Simulation summary

Task: estimate the HSE06+D3 result for Al2SnTe in I-42d, no. 122.
Answer: computed lowest direct bandgap 1.67 eV, computed band gap including spin-orbit coupling 1.41 eV, mass density 4.30 g/cm^3 and ΔE vs. competing phases 109 meV atom⁻¹

Task: estimate the DFT-r2SCAN result for stannite Cu2CdSiTe4.
Answer: bulk modulus B0 54 GPa